compound, system, functional, remark, "Ir 4f7/2 BE (vs. EF, one-point calibration to experiment) [eV]", Ir 4f7/2 chemical shift referenced to the substrate's own Ir 4f7/2 line [eV], "Ir 4f7/2 CLS in the initial-state approximation, relative to the substrate peak [eV]", final-state term of ΔEB(Ir 4f7/2) relative to the substrate peak [eV]
clean Ir(111), "surface Ir atom (bonded to H and 9 Ir; 0.1 Å above the adsorbate-free surface's top heavy atom) beside the adsorbed product of the step H2O → OH* + H* (H2O dissociates at a bond to H), coverage 0.98 per nm²", r2SCAN ΔSCF on r2SCAN+rVV10 geometries, the product may have lower forms, 60.54, -0.26, -0.46, 0.20